Calculations on Hf$_{2}$Mo$_{3}$Ta (space group P4mm) with TM yield a density of states N(E) averaged over approximately E$_{F}$ ± 0.2 eV of 1.016 states/eV per atom. With HSE06, we obtain for BiSb$_{2}$Sr$_{2}$ (space group Immm) a density of states N(E) averaged over approximately E$_{F}$ ± 0.2 eV of 0.341 states/eV per atom. With HSE06, we obtain for Ga$_{2}$LaSi$_{2}$Y (space group P$\bar{3}$m1) (on the lattice of LaYGa2Al2) a density of states N(E) averaged over approximately E$_{F}$ ± 0.2 eV of 0.210 states/eV per atom. With PBEsol, we obtain for Y2ZnIn (space group Fm-3m) a density of states N(E) averaged over approximately E$_{F}$ ± 0.2 eV of 0.735 states/eV per atom and a mean Fermi speed of 3.113 10⁵ m/s. Calculations on BaSrCu2As2 (space group P-3m1) with r²SCAN+SOC yield a density of states N(E) averaged over approximately E$_{F}$ ± 0.2 eV of 0.097 states/eV per atom. Calculations on Hf$_{4}$ScTi (space group Amm2) (-1.2% biaxial strain in the (100) plane) with TM yield a density of states N(E) averaged over approximately E$_{F}$ ± 0.2 eV of 0.723 states/eV per atom, a strain-induced change in total energy of 4.359 meV/atom and an average in-plane stress (tensile positive) of -2.537 GPa. Calculations on PtPd3 (space group Cmmm) with r²SCAN+D3(BJ)-ATM+SOC yield a density of states N(E) averaged over approximately E$_{F}$ ± 0.2 eV of 1.724 states/eV per atom and a mean Fermi speed of 2.695 10⁵ m/s. With LDA, we obtain for V3Cr (space group Fm-3m) a density of states N(E) averaged over approximately E$_{F}$ ± 0.2 eV of 1.350 states/eV per atom and a mean Fermi speed of 4.174 10⁵ m/s. With r²SCAN, we obtain for GaNiTi (space group P$\bar{6}$2m) (+1% biaxial strain in the (10-10) plane) a density of states N(E) averaged over approximately E$_{F}$ ± 0.2 eV of 0.576 states/eV per atom, a strain-induced change in total energy of 2.301 meV/atom and an average in-plane stress (tensile positive) of 2.537 GPa. With HSE06, we obtain for Sn$_{2}$Ti$_{6}$Zn (space group P$\bar{6}$2m) a density of states N(E) averaged over approximately E$_{F}$ ± 0.2 eV of 0.667 states/eV per atom. Calculations on P$_{3}$Y$_{2}$Zr (space group I4/mmm) (+1% biaxial strain in the (001) plane, other dimensions held) with PBEsol yield a density of states N(E) averaged over approximately E$_{F}$ ± 0.2 eV of 0.264 states/eV per atom, a strain-induced change in total energy of 3.588 meV/atom and an average in-plane stress (tensile positive) of 2.775 GPa. Calculations on CuPd$_{2}$Zn (space group Fm$\bar{3}$m) (+1.6% biaxial strain in the (110) plane, other dimensions held) with HSE03 yield a density of states N(E) averaged over approximately E$_{F}$ ± 0.2 eV of 0.132 states/eV per atom, a strain-induced change in total energy of 7.062 meV/atom and an average in-plane stress (tensile positive) of 4.904 GPa.